Calculated properties

When a bilayer of α-In2Se3 (fourfold side down) on α-In2Se3 (fourfold side up) midway between AcBbA BcCaB and AcBbA CaAbC stacking (compressed along the stacking direction at 1 GPa, stacking written bottom first, anions in caps) is calculated with rev-vdW-DF2 (remark: not checked against measurements; a layer's own planes slip at some shifts, so it may keep its form only by symmetry; sensitive to the choice of valence shells), the energy (enthalpy) relative to AcBbA BcCaB stacking is 32.43 meV per unit cell and the interlayer spacing between the facing atomic planes is 2.982 Å.